Calculated properties

When Ta2N in P-31m (-2.4% uniaxial strain along [1-100]) is calculated with PBEsol (remark: doubtful), the energy relative to the unstrained structure is 8.198 meV per atom.

We ran PET-OMat-S (machine-learned potential) on AgBC4PN3 in R3m (uniaxial strain ∥ [11-20]: +2.4%) and found that its energy relative to the unstrained structure is 0.021 meV per atom and its uniaxial stress (tension positive) is 0.214 GPa.

When Zr3Ge4 in Cmcm (biaxially strained by +2% in the (100) plane) is calculated with PET-MAD-S 1.6 (machine-learned potential), the energy relative to the unstrained structure is 9.014 meV per atom and the mean biaxial stress (tension positive) is 3.702 GPa.

We ran EAM (force field) on NiPdPtFe5 in Amm2 (biaxially strained by +1% in the (001) plane) and found that its energy relative to the unstrained structure is 0.520 meV per atom and its mean biaxial stress (tension positive) is 0.601 GPa.

We ran PBEsol on rock-salt TlCl (biaxially strained by -1% in the (110) plane) and found that its energy relative to the unstrained structure is 0.745 meV per atom and its mean biaxial stress (tension positive) is -0.335 GPa.

When chalcopyrite ZnSnP2 in I-42d (+3% biaxial strain in the (110) plane) is calculated with PET-OMAD-S (machine-learned potential), the energy relative to the unstrained structure is 17.18 meV per atom and the mean biaxial stress (tension positive) is 4.004 GPa.

When AlAg6Co in P4/mmm (biaxially strained by +0.75% in the (001) plane) is calculated with EAM (force field), the energy relative to the unstrained structure is 0.580 meV per atom and the mean biaxial stress (tension positive) is 0.745 GPa.

We ran PET-OMat-S+D3(BJ) (machine-learned potential) on double perovskite UMgBa2O6 (+3% biaxial strain in (111), no Poisson relaxation) and found that its energy relative to the unstrained structure is 20.21 meV per atom and its mean biaxial stress (tension positive) is 6.786 GPa.

When Ge3SnSe2Te2 in P4mm (uniaxial strain ∥ [110]: +1.6%) is calculated with PBEsol, the energy relative to the unstrained structure is 2.894 meV per atom and the uniaxial stress (tension positive) is 2.312 GPa.

We ran r²SCAN+D3(BJ) on Mo2VReS8 in Imm2 (+2.4% biaxial strain in the (010) plane) and found that its energy relative to the unstrained structure is 17.00 meV per atom and its mean biaxial stress (tension positive) is 6.353 GPa.

We ran SevenNet-0 (machine-learned potential) on ZnBa2SeO6 in Fm-3m (uniaxial [001] strain of +2.4%, laterally clamped) and found that its energy relative to the unstrained structure is -0.147 meV per atom and its uniaxial stress (tension positive) is 0.729 GPa.

We ran LDA on HgTe in F-43m (-1% biaxial strain in the (110) plane) and found that its energy relative to the unstrained structure is 1.508 meV per atom and its mean biaxial stress (tension positive) is -0.717 GPa.

When greenockite (CdS) (biaxially strained by +1% in the (10-10) plane) is calculated with MACE-MPA-0 (machine-learned potential), the energy relative to the unstrained structure is 1.131 meV per atom and the mean biaxial stress (tension positive) is 0.697 GPa.

When Al6CuRu2 in C2/c (uniaxial strain ∥ [010]: -0.5%) is calculated with PET-OMat-S (machine-learned potential), the energy relative to the unstrained structure is 0.099 meV per atom and the uniaxial stress (tension positive) is -0.371 GPa.

We ran PET-OMat-S (machine-learned potential) on Co4TiGe3 in I4/mmm (biaxially strained by +1.2% in the (001) plane) and found that its energy relative to the unstrained structure is 1.499 meV per atom and its mean biaxial stress (tension positive) is 1.765 GPa.

We ran HSEsol on GaNi9Sc2 in P4/mmm (biaxially strained by +2.4% in the (001) plane) (remark: doubtful) and found that its energy relative to the unstrained structure is 8.162 meV per atom and its mean biaxial stress (tension positive) is 4.332 GPa.

When SnPdSc in P-62m (uniaxial [0001] strain of +2%, laterally clamped) is calculated with PET-OMat-S (machine-learned potential), the energy relative to the unstrained structure is 3.093 meV per atom and the uniaxial stress (tension positive) is 2.436 GPa.

When ZrSiC2 in P3m1 (-1% biaxial strain in the (0001) plane) is calculated with PBEsol, the energy relative to the unstrained structure is 2.881 meV per atom and the mean biaxial stress (tension positive) is -3.281 GPa.

When Zn3STe2 in C222 (biaxially strained by -0.75% in the (001) plane) is calculated with PBEsol, the energy relative to the unstrained structure is 0.733 meV per atom and the mean biaxial stress (tension positive) is -0.694 GPa.

We ran r²SCAN on In3GaAs2Sb2 in Amm2 (-2% biaxial strain in the (010) plane) and found that its energy relative to the unstrained structure is 8.027 meV per atom and its mean biaxial stress (tension positive) is -2.124 GPa.

We ran PBEsol on CdPb6STe6 in R3m (biaxially strained by -1% in the (0001) plane) and found that its energy relative to the unstrained structure is 1.317 meV per atom and its mean biaxial stress (tension positive) is -0.659 GPa.

When Ruddlesden-Popper Sr2TiO4 in I4/mmm (+4.5% shear strain between [110] and [001]) is calculated with r²SCAN, the energy relative to the unstrained structure is 6.290 meV per atom and the stress in shear is 3.281 GPa.

When SnCd2Pb2S5 in I4mm (biaxially strained by +0.5% in the (110) plane) is calculated with r²SCAN, the energy relative to the unstrained structure is 0.306 meV per atom and the mean biaxial stress (tension positive) is 0.548 GPa.

We ran PBEsol on HfOS in P2_13 (uniaxial [001] strain of +3%, laterally clamped) and found that its energy relative to the unstrained structure is 9.180 meV per atom and its uniaxial stress (tension positive) is 6.379 GPa.